CdNi4Pr (space group F-43m, #216); DFT-r2SCAN (remark: 4f moments left out); maximum local magnetic moment 0.25 Bohr magnetons; magnetic polarization J 0.10 T; magnitude of the spin polarisation P at the Fermi energy 47 %; E(lowest non-FM order) − E(FM) 5 meV per magnetic atom